Computed values

crystal & space group & system & method & remark & result \\
\hline
MgYNiCu & F-43m & - & DFT-PBEsol & - & electronic DOS in a window of about ±0.2 eV centered on the Fermi energy 0.662 states/eV per atom; ⟨v_F⟩ 5.414 10⁵ m/s; Hill shear modulus 28.71 GPa; VRH Young's modulus 77.40 GPa; single-crystal elastic constant C11 122.5 GPa; single-crystal elastic constant C12 66.01 GPa \\
Au6CuIn2(001) surface & P4_2/mnm & 6.0 Å film & optB88-vdW & doubtful & electronic DOS in a window of about ±0.2 eV centered on the Fermi energy 0.365 states/eV per atom \\
HfTiAg2 & P4mm & (110) surface, 4.7 Å film & rev-vdW-DF2 & - & electronic DOS in a window of about ±0.2 eV centered on the Fermi energy 1.334 states/eV per atom \\
Nb3Rh & Fm-3m & - & optB88-vdW & - & electronic DOS in a window of about ±0.2 eV centered on the Fermi energy 0.682 states/eV per atom; ⟨v_F⟩ 3.704 10⁵ m/s \\
MoNiSi(010) surface & Pnma & 9.0 Å film & DFT-r2SCAN & - & electronic DOS in a window of about ±0.2 eV centered on the Fermi energy 0.570 states/eV per atom \\
AgAl(001) surface & Pmmn & 4.7 Å film & DFT-r2SCAN & doubtful & electronic DOS in a window of about ±0.2 eV centered on the Fermi energy 0.418 states/eV per atom \\
Mg3Y3PtPd2(10-10) surface & P-62m & 6.3 Å film & DFT-PBEsol & - & electronic DOS in a window of about ±0.2 eV centered on the Fermi energy 0.731 states/eV per atom \\
SnCdSe2(110) surface & P4/mmm & 5.8 Å film & DFT-r2SCAN & - & electronic DOS in a window of about ±0.2 eV centered on the Fermi energy 0.212 states/eV per atom \\
Zr2TiSi2(100) surface & P4/mbm & 6.8 Å film & GAM & - & electronic DOS in a window of about ±0.2 eV centered on the Fermi energy 1.293 states/eV per atom \\
CoAuCu4Sn6 & C2/m & (100) surface, 18.7 Å film & HSE12 & - & electronic DOS in a window of about ±0.2 eV centered on the Fermi energy 0.333 states/eV per atom \\
LuIrSn(10-10) surface & P-62m & 6.4 Å film & DFT-PBEsol & - & electronic DOS in a window of about ±0.2 eV centered on the Fermi energy 0.889 states/eV per atom \\
Ta2NbGa2(100) surface & P4/mbm & 10.3 Å film & DFT-PBEsol & - & electronic DOS in a window of about ±0.2 eV centered on the Fermi energy 0.686 states/eV per atom \\
MnCuGa(11-20) surface & P-6m2 & 4.1 Å film & AM05 & - & electronic DOS in a window of about ±0.2 eV centered on the Fermi energy 0.845 states/eV per atom; spin polarization P close to the Fermi level -52.67 %; largest local magnetic moment (spin contribution) 3.293 μ_B \\
Ti2NbIn & Cmcm & (001) surface, 9.4 Å film & HSE12s & - & electronic DOS in a window of about ±0.2 eV centered on the Fermi energy 0.961 states/eV per atom \\
In2SbSe(110) surface & P4/mmm & 11.9 Å film & DFT-HSE06 & doubtful & electronic DOS in a window of about ±0.2 eV centered on the Fermi energy 0.269 states/eV per atom \\
Hf2Ta2S3Se5 & Pm & nanosheet, 1 layer & DFT (LDA) & - & electronic DOS in a window of about ±0.2 eV centered on the Fermi energy 0.436 states/eV per atom \\
V2FeGa(110) surface & Ama2 & 3.7 Å film & DFT-r2SCAN & - & electronic DOS in a window of about ±0.2 eV centered on the Fermi energy 0.841 states/eV per atom \\
Ta2AlC MAX phase(10-10) surface & - & 5.3 Å film & DFT-r2SCAN & doubtful & electronic DOS in a window of about ±0.2 eV centered on the Fermi energy 0.406 states/eV per atom \\
L21 TaNi2Al(110) surface & - & 6.3 Å film & DFT-r2SCAN & - & electronic DOS in a window of about ±0.2 eV centered on the Fermi energy 0.854 states/eV per atom \\
ScAgGe & P-62m & - & DFT-r2SCAN & - & electronic DOS in a window of about ±0.2 eV centered on the Fermi energy 0.155 states/eV per atom \\
TaPd2Zn & - & (110) slab, about 8 Å thick, with Co for the outermost Pd & DFT-HSE06 & - & electronic DOS in a window of about ±0.2 eV centered on the Fermi energy 0.410 states/eV per atom; spin polarization P close to the Fermi level 19.34 %; largest local magnetic moment (spin contribution) 1.897 μ_B \\
Ru3CoNi2 & Cm & (010) surface, 5.2 Å film & DFT-PBEsol & - & electronic DOS in a window of about ±0.2 eV centered on the Fermi energy 1.521 states/eV per atom; spin polarization P close to the Fermi level 0.58 %; largest local magnetic moment (spin contribution) 1.566 μ_B \\
Sc3Zn2In(101) surface & P4/mmm & 9.5 Å film & r2SCAN+SOC & - & electronic DOS in a window of about ±0.2 eV centered on the Fermi energy 0.893 states/eV per atom \\
MgTi5N6(010) surface & C2/m & 4.5 Å film & DFT-r2SCAN & doubtful & electronic DOS in a window of about ±0.2 eV centered on the Fermi energy 0.293 states/eV per atom \\
Mg6In2Ga(10-10) surface & P-62m & 20.8 Å film & HSEsol+SOC & doubtful: the k-mesh, or the interpolation on it, may be too coarse & electronic DOS in a window of about ±0.2 eV centered on the Fermi energy 0.255 states/eV per atom \\
FeCo5Ga6 & Immm & (001) surface, 6.0 Å film & DFT-r2SCAN & - & electronic DOS in a window of about ±0.2 eV centered on the Fermi energy 0.608 states/eV per atom; largest local magnetic moment (spin contribution) 2.908 μ_B \\
RhPtPd2Ga2(110) surface & Pmc2_1 & 10.8 Å film & SG4 & - & electronic DOS in a window of about ±0.2 eV centered on the Fermi energy 0.562 states/eV per atom \\
V5Al2(100) surface & C2/m & 13.7 Å film & DFT (LDA) & - & electronic DOS in a window of about ±0.2 eV centered on the Fermi energy 1.084 states/eV per atom \\
W2Se3Te & Pm & nanosheet, 2 layers & r2SCAN+D3(BJ) & - & electronic DOS in a window of about ±0.2 eV centered on the Fermi energy 0.119 states/eV per atom \\
Co4AgAl5 & P4/mmm & (110) surface, 6.0 Å film & r2SCAN+rVV10 & - & electronic DOS in a window of about ±0.2 eV centered on the Fermi energy 0.705 states/eV per atom \\
MgNbPt2 & P4/mmm & (110) surface, 10.1 Å film & WC & - & electronic DOS in a window of about ±0.2 eV centered on the Fermi energy 0.619 states/eV per atom \\
MnCoB2 & Pmc2_1 & - & DFT-r2SCAN & - & electronic DOS in a window of about ±0.2 eV centered on the Fermi energy 0.405 states/eV per atom; spin polarization P close to the Fermi level -48.75 %; largest local magnetic moment (spin contribution) 2.283 μ_B \\